Computed values

transition-state theory with Eckart tunneling on ωB97M-V//ωB97X-D3(BJ) run on ligand-exchange pathway from TaH₂F₃ + SiH₄ to TaH₃F₂ + SiH₃F in the gas phase (remark: not checked against measurements) finished: log10 of the rate constant in cm³ molecule⁻¹ s⁻¹ (100 °C, high-pressure limit) = -21.7, log10 of the rate constant in cm³ molecule⁻¹ s⁻¹ (200 °C, high-pressure limit) = -19.9, log10 of the rate constant in cm³ molecule⁻¹ s⁻¹ (300 °C, high-pressure limit) = -18.7, log10 of the rate constant in cm³ molecule⁻¹ s⁻¹ (400 °C, high-pressure limit) = -17.9
transition-state theory with Eckart tunneling on ωB97M-V//ωB97X-D3(BJ) run on ligand-exchange pathway from HfH₂Cl₂ + SiH₄ to HfH₃Cl + SiH₃Cl in the gas phase (remark: not checked against measurements) finished: log10 of the rate constant in cm³ molecule⁻¹ s⁻¹ (100 °C, high-pressure limit) = -29.2, log10 of the rate constant in cm³ molecule⁻¹ s⁻¹ (200 °C, high-pressure limit) = -25.9, log10 of the rate constant in cm³ molecule⁻¹ s⁻¹ (300 °C, high-pressure limit) = -23.7, log10 of the rate constant in cm³ molecule⁻¹ s⁻¹ (400 °C, high-pressure limit) = -22.2
transition-state theory with Eckart tunneling on ωB97M-V//ωB97X-D3(BJ) run on the gas-phase abstraction Cu(P(CH3)3)Cp + OH → Cu(P(CH2)(CH3)2)Cp + H2O (remark: not checked against measurements; in ωB97M-V at 300 °C it's limited by collisions, so only an upper bound; overstated, as the saddle lies below the reactants) finished: log10 of the rate constant in cm³ molecule⁻¹ s⁻¹ (100 °C, high-pressure limit) = -9.3, log10 of the rate constant in cm³ molecule⁻¹ s⁻¹ (200 °C, high-pressure limit) = -9.2, log10 of the rate constant in cm³ molecule⁻¹ s⁻¹ (300 °C, high-pressure limit) = -9.3, log10 of the rate constant in cm³ molecule⁻¹ s⁻¹ (400 °C, high-pressure limit) = -9.5
transition-state theory with Eckart tunneling on r2SCAN-D4//ωB97X-D3(BJ) run on gas-phase conversion of ReF₆ to ReClF₅ via protonolysis by HCl with release of HF (remark: the same calculation in ωB97M-V missed its lab check on rates; strong spin-orbit coupling is left out) finished: log10 of the rate constant in cm³ molecule⁻¹ s⁻¹ (100 °C, high-pressure limit) = -25.1, log10 of the rate constant in cm³ molecule⁻¹ s⁻¹ (200 °C, high-pressure limit) = -22.6, log10 of the rate constant in cm³ molecule⁻¹ s⁻¹ (300 °C, high-pressure limit) = -20.9, log10 of the rate constant in cm³ molecule⁻¹ s⁻¹ (400 °C, high-pressure limit) = -19.7
transition-state theory with Eckart tunneling on r2SCAN-D4//ωB97X-D3(BJ) run on gas-phase insertion WH2Cp2 + GeH2 → WH(GeH3)Cp2 (remark: the same calculation in ωB97M-V missed its lab check on rates; overstated, as the saddle lies below the reactants; may be far slower at low pressure) finished: log10 of the rate constant in cm³ molecule⁻¹ s⁻¹ (100 °C, high-pressure limit) = -9.5, log10 of the rate constant in cm³ molecule⁻¹ s⁻¹ (200 °C, high-pressure limit) = -9.5, log10 of the rate constant in cm³ molecule⁻¹ s⁻¹ (300 °C, high-pressure limit) = -9.6, log10 of the rate constant in cm³ molecule⁻¹ s⁻¹ (400 °C, high-pressure limit) = -9.8
transition-state theory with Eckart tunneling on ωB97M-V//ωB97X-D3(BJ) run on gas-phase conversion of Ga(CH₃)(NH₂)₂ to Ga(NH₂)₃ via protonolysis by NH₃ with release of CH₄ (remark: this method missed its lab check on rates) finished: log10 of the rate constant in cm³ molecule⁻¹ s⁻¹ (100 °C, high-pressure limit) = -28.5, log10 of the rate constant in cm³ molecule⁻¹ s⁻¹ (200 °C, high-pressure limit) = -25.5, log10 of the rate constant in cm³ molecule⁻¹ s⁻¹ (300 °C, high-pressure limit) = -23.4, log10 of the rate constant in cm³ molecule⁻¹ s⁻¹ (400 °C, high-pressure limit) = -21.9
transition-state theory with Eckart tunneling on PBE0-D3(BJ)//ωB97X-D3(BJ) run on gas-phase abstraction Mo((CH3)3CN)2Cl2 + H → Mo((CH3)3CN)2Cl + HCl (remark: not checked against measurements; overstated, as the saddle lies below the reactants) finished: log10 of the rate constant in cm³ molecule⁻¹ s⁻¹ (100 °C, high-pressure limit) = -9.2, log10 of the rate constant in cm³ molecule⁻¹ s⁻¹ (200 °C, high-pressure limit) = -9.5, log10 of the rate constant in cm³ molecule⁻¹ s⁻¹ (300 °C, high-pressure limit) = -9.7, log10 of the rate constant in cm³ molecule⁻¹ s⁻¹ (400 °C, high-pressure limit) = -9.9
transition-state theory with Eckart tunneling on r2SCAN-D4//ωB97X-D3(BJ) run on gas-phase protolysis Pt(CH3)2(cod) + H2O2 → Pt(CH3)(OOH)(cod) + CH4, cod: 1,5-cyclooctadiene (remark: the same calculation in ωB97M-V missed its lab check on rates) finished: log10 of the rate constant in cm³ molecule⁻¹ s⁻¹ (100 °C, high-pressure limit) = -26.6, log10 of the rate constant in cm³ molecule⁻¹ s⁻¹ (200 °C, high-pressure limit) = -24.2, log10 of the rate constant in cm³ molecule⁻¹ s⁻¹ (300 °C, high-pressure limit) = -22.5, log10 of the rate constant in cm³ molecule⁻¹ s⁻¹ (400 °C, high-pressure limit) = -21.3
transition-state theory with Eckart tunneling on r2SCAN-D4//ωB97X-D3(BJ) run on gas-phase conversion of Ga(CH₃O)₂(CH₃) to Ga(CH₃O)₃ via protonolysis by CH₃OH with release of CH₄ (remark: the same calculation in ωB97M-V missed its lab check on rates) finished: log10 of the rate constant in cm³ molecule⁻¹ s⁻¹ (100 °C, high-pressure limit) = -21.0, log10 of the rate constant in cm³ molecule⁻¹ s⁻¹ (200 °C, high-pressure limit) = -19.8, log10 of the rate constant in cm³ molecule⁻¹ s⁻¹ (300 °C, high-pressure limit) = -18.9, log10 of the rate constant in cm³ molecule⁻¹ s⁻¹ (400 °C, high-pressure limit) = -18.2
transition-state theory with Eckart tunneling on ωB97M-V//ωB97X-D3(BJ) run on the gas-phase abstraction Sc(Me-amd)Cp2 + H → Sc(CH3NC(CH3)NCH2)Cp2 + H2, Me-amd: N,N'-dimethylacetamidinate (remark: not checked against measurements) finished: log10 of the rate constant in cm³ molecule⁻¹ s⁻¹ (100 °C, high-pressure limit) = -12.9, log10 of the rate constant in cm³ molecule⁻¹ s⁻¹ (200 °C, high-pressure limit) = -12.6, log10 of the rate constant in cm³ molecule⁻¹ s⁻¹ (300 °C, high-pressure limit) = -12.3, log10 of the rate constant in cm³ molecule⁻¹ s⁻¹ (400 °C, high-pressure limit) = -12.1
transition-state theory with Eckart tunneling on PW6B95-D3(BJ)//ωB97X-D3(BJ) run on gas-phase protolysis SiH3N(CH3)2 + CH3C(O)OH → SiH2(N(CH3)2)(OC(CH3)(O)) + H2 (remark: the same calculation in ωB97M-V missed its lab check on rates) finished: log10 of the rate constant in cm³ molecule⁻¹ s⁻¹ (100 °C, high-pressure limit) = -25.5, log10 of the rate constant in cm³ molecule⁻¹ s⁻¹ (200 °C, high-pressure limit) = -23.5, log10 of the rate constant in cm³ molecule⁻¹ s⁻¹ (300 °C, high-pressure limit) = -22.1, log10 of the rate constant in cm³ molecule⁻¹ s⁻¹ (400 °C, high-pressure limit) = -21.1
transition-state theory with Eckart tunneling on CCSD(T)//ωB97X-D3(BJ) run on the gas-phase addition WOF4 + HBr → W(OH)BrF4 (remark: not checked against measurements; may be far slower at low pressure; its basis overbinds saddles with such heavy atoms, so the barrier is probably too low) finished: log10 of the rate constant in cm³ molecule⁻¹ s⁻¹ (100 °C, high-pressure limit) = -26.0, log10 of the rate constant in cm³ molecule⁻¹ s⁻¹ (200 °C, high-pressure limit) = -23.3, log10 of the rate constant in cm³ molecule⁻¹ s⁻¹ (300 °C, high-pressure limit) = -21.5, log10 of the rate constant in cm³ molecule⁻¹ s⁻¹ (400 °C, high-pressure limit) = -20.2
transition-state theory with Eckart tunneling on r2SCAN-D4//ωB97X-D3(BJ) run on the gas-phase protolysis SiHF3 + H2 → SiH2F2 + HF (remark: the same calculation in ωB97M-V missed its lab check on rates) finished: log10 of the rate constant in cm³ molecule⁻¹ s⁻¹ (100 °C, high-pressure limit) = -45.6, log10 of the rate constant in cm³ molecule⁻¹ s⁻¹ (200 °C, high-pressure limit) = -38.4, log10 of the rate constant in cm³ molecule⁻¹ s⁻¹ (300 °C, high-pressure limit) = -33.7, log10 of the rate constant in cm³ molecule⁻¹ s⁻¹ (400 °C, high-pressure limit) = -30.4
transition-state theory with Eckart tunneling on PBE0-D3(BJ)//ωB97X-D3(BJ) run on the gas-phase abstraction Rh(EtCp)(CO)2 + O → Rh(cyclo[C(CH2CH2)CHCHCHCH])(CO)2 + OH (remark: not checked against measurements; overstated, as the saddle lies below the reactants) finished: log10 of the rate constant in cm³ molecule⁻¹ s⁻¹ (100 °C, high-pressure limit) = -9.3, log10 of the rate constant in cm³ molecule⁻¹ s⁻¹ (200 °C, high-pressure limit) = -9.4, log10 of the rate constant in cm³ molecule⁻¹ s⁻¹ (300 °C, high-pressure limit) = -9.8, log10 of the rate constant in cm³ molecule⁻¹ s⁻¹ (400 °C, high-pressure limit) = -10.0
transition-state theory with Eckart tunneling on CCSD(T)//ωB97X-D3(BJ) run on ligand-exchange pathway from WH₂Cl₄ + SiH₄ to WH₃Cl₃ + SiH₃Cl in the gas phase (remark: not checked against measurements; a lower saddle may exist; its basis overbinds saddles with such heavy atoms, so the barrier is probably too low) finished: log10 of the rate constant in cm³ molecule⁻¹ s⁻¹ (100 °C, high-pressure limit) = -18.9, log10 of the rate constant in cm³ molecule⁻¹ s⁻¹ (200 °C, high-pressure limit) = -17.8, log10 of the rate constant in cm³ molecule⁻¹ s⁻¹ (300 °C, high-pressure limit) = -17.2, log10 of the rate constant in cm³ molecule⁻¹ s⁻¹ (400 °C, high-pressure limit) = -16.6
transition-state theory with Eckart tunneling on r2SCAN-D4//ωB97X-D3(BJ) run on gas-phase protolysis Pt(MeCp)(CH3)3 + PH3 → Pt(MeCp)(CH3)2(PH2) + CH4 (remark: the same calculation in ωB97M-V missed its lab check on rates) finished: log10 of the rate constant in cm³ molecule⁻¹ s⁻¹ (100 °C, high-pressure limit) = -32.5, log10 of the rate constant in cm³ molecule⁻¹ s⁻¹ (200 °C, high-pressure limit) = -28.6, log10 of the rate constant in cm³ molecule⁻¹ s⁻¹ (300 °C, high-pressure limit) = -25.9, log10 of the rate constant in cm³ molecule⁻¹ s⁻¹ (400 °C, high-pressure limit) = -24.0